First-principles data

cubic yttrium oxide, vacant O site adjacent to a Zr-for-Y substitution, charge 0, spin 1/2, on the Y site with 6 O at a mean 2.28 Å, about C1 symmetry, nucleus: O with 1 Zr at 2.14 Å and 3 Y at 2.24 to 2.30 Å, 2.14 Å from the atom with the most spin by PBEsol on HSE06 geometries => ¹⁷O hyperfine coupling (Axx + Ayy + Azz)/3 -1.86 MHz, uniaxial hyperfine constant b of the oxygen-17 nucleus (A∥ = a + 2b) -2.82 MHz, spin density integrated over the atom's Voronoi cell 0.044 electrons
monoclinic gallium oxide, vacant Ga site adjacent to a Ca-for-Ga substitution, charge -1, spin 1/2, on the Ga site with 4 O at a mean 1.84 Å and the Ga site with 6 O at a mean 2.00 Å, about C1 symmetry, nucleus: O with 3 Ga at 1.83 to 1.95 Å, 2.56 Å from the atom with the most spin by r2SCAN on HSE06 geometries (remark: in a test radical the isotropic part was over 25% off the all-electron value) => ¹⁷O hyperfine coupling (Axx + Ayy + Azz)/3 -5.97 MHz, uniaxial hyperfine constant b of the oxygen-17 nucleus (A∥ = a + 2b) -2.77 MHz
HfO2 (space group Pca21), Ti on Hf's site next to interstitial O, charge +1, spin 1/2, about C1 symmetry, nucleus: O with 3 Hf at 2.06 to 2.14 Å, 2.59 Å from the atom with the most spin by PBEsol on HSE06 geometries (remark: this charge is never the stable one; the electron may be partly the host's own) => ¹⁷O hyperfine coupling (Axx + Ayy + Azz)/3 -4.87 MHz, uniaxial hyperfine constant b of the oxygen-17 nucleus (A∥ = a + 2b) -5.19 MHz, ¹⁷O quadrupole coupling constant 2.03 MHz, spin density integrated over the atom's Voronoi cell 0.032 electrons
α-alumina (space group R-3c), Bi-for-Al substitution, charge -1, spin 1/2, about C3 symmetry, nucleus: O with 3 Al at 1.80 to 1.91 Å, 2.6 Å from the atom with the most spin, mean of 3 alike by DD-PBE0 on HSE06 geometries => ¹⁷O hyperfine coupling (Axx + Ayy + Azz)/3 -54.7 MHz, uniaxial hyperfine constant b of the oxygen-17 nucleus (A∥ = a + 2b) -7.25 MHz, ¹⁷O quadrupole coupling constant 3.10 MHz, spin density integrated over the atom's Voronoi cell 0.059 electrons
HZO (space group Pc), interstitial H atom adjacent to a W-for-Hf substitution, polar orthorhombic phase, Hf and Zr in alternate (001) planes, charge +1, spin 1, about C1 symmetry, nucleus: O with 1 W at 2.07 Å, 2 Zr at 2.14 to 2.26 Å and 1 Hf at 2.24 Å, 2.07 Å from the atom with the most spin by HSE06 => ¹⁷O hyperfine coupling (Axx + Ayy + Azz)/3 0.23 MHz, uniaxial hyperfine constant b of the oxygen-17 nucleus (A∥ = a + 2b) 2.83 MHz, ¹⁷O quadrupole coupling constant -2.49 MHz, asymmetry parameter η 0.45, spin density integrated over the atom's Voronoi cell 0.065 electrons, p-orbital spin population in the atom's PAW sphere 0.019 electrons
hexagonal lanthanum oxide, interstitial H atom adjacent to an Al-for-La substitution, charge 0, spin 1/2, about C1 symmetry, nucleus: O with 4 La at 2.33 to 2.39 Å, 2.39 Å from the atom with the most spin by HSE06 (remark: this charge is never the stable one; the cell is far too small for this state) => ¹⁷O hyperfine coupling (Axx + Ayy + Azz)/3 -2.23 MHz, uniaxial hyperfine constant b of the oxygen-17 nucleus (A∥ = a + 2b) -4.01 MHz, ¹⁷O quadrupole coupling constant 0.91 MHz, asymmetry parameter η 0.49, spin density integrated over the atom's Voronoi cell 0.076 electrons, p-orbital spin population in the atom's PAW sphere 0.015 electrons
hafnon (hafnium silicate), Y-for-Hf substitution adjacent to an Al-for-Si substitution, charge -1, spin 1/2, about Cs symmetry, nucleus: O with 1 Si at 1.63 Å and 2 Hf at 2.11 to 2.29 Å, 2.73 Å from the atom with the most spin, mean of 2 alike by HSE06 => ¹⁷O hyperfine coupling (Axx + Ayy + Azz)/3 -6.62 MHz, uniaxial hyperfine constant b of the oxygen-17 nucleus (A∥ = a + 2b) -6.19 MHz, ¹⁷O quadrupole coupling constant 2.99 MHz, asymmetry parameter η 0.85, spin density integrated over the atom's Voronoi cell 0.033 electrons, net s-electron spin within the atom's projector augmented-wave sphere 0.001 electrons
monoclinic ZrO2 (space group P21/c), C on O's site next to Ti on Zr's site, charge -1, spin 1/2, on the O site with 4 Zr at a mean 2.21 Å, about C1 symmetry, nucleus: O with 3 Zr at 2.12 to 2.21 Å and 1 Ti at 2.32 Å, 2.57 Å from the atom with the most spin by r2SCAN on HSE06 geometries (remark: this charge is never the stable one; in a test radical the isotropic part was over 25% off the all-electron value) => ¹⁷O hyperfine coupling (Axx + Ayy + Azz)/3 -24.9 MHz, uniaxial hyperfine constant b of the oxygen-17 nucleus (A∥ = a + 2b) -9.60 MHz
rutile tin dioxide (space group P4_2/mnm), Cd-for-Sn substitution, charge 0, spin 1, about D2h symmetry, nucleus: O with 2 Sn at 2.04 Å and 1 Cd at 2.12 Å, 3.02 Å from the atom with the most spin, mean of 2 alike by HSE06 => ¹⁷O hyperfine coupling (Axx + Ayy + Azz)/3 -23.6 MHz, uniaxial hyperfine constant b of the oxygen-17 nucleus (A∥ = a + 2b) -19.2 MHz, ¹⁷O quadrupole coupling constant 8.37 MHz, asymmetry parameter η 0.52, spin density integrated over the atom's Voronoi cell 0.229 electrons, net s-electron spin within the atom's projector augmented-wave sphere 0.008 electrons
tetragonal strontium titanate, interstitial H atom adjacent to a Mg-for-Ti substitution, charge 0, spin 1/2, about C1 symmetry, nucleus: O with 1 Ti at 2.02 Å, 1 Mg at 2.05 Å and 3 Sr at 2.77 to 2.81 Å, with the most spin by r2SCAN on HSE06 geometries (remark: this charge is never the stable one; some of the distortion may be the host's own; in a test radical the isotropic part was over 25% off the all-electron value) => ¹⁷O hyperfine coupling (Axx + Ayy + Azz)/3 -68.5 MHz, uniaxial hyperfine constant b of the oxygen-17 nucleus (A∥ = a + 2b) -90.5 MHz
rutile titanium dioxide, Rh-for-Ti substitution, charge +1, spin 1, about Cs symmetry, nucleus: O with 1 Rh at 1.82 Å and 2 Ti at 2.15 to 2.16 Å, 1.82 Å from the atom with the most spin by HSE06 => ¹⁷O hyperfine coupling (Axx + Ayy + Azz)/3 -16.0 MHz, uniaxial hyperfine constant b of the oxygen-17 nucleus (A∥ = a + 2b) -20.9 MHz, ¹⁷O quadrupole coupling constant -3.81 MHz, asymmetry parameter η 0.57, spin density integrated over the atom's Voronoi cell 0.420 electrons, net s-electron spin within the atom's projector augmented-wave sphere 0.007 electrons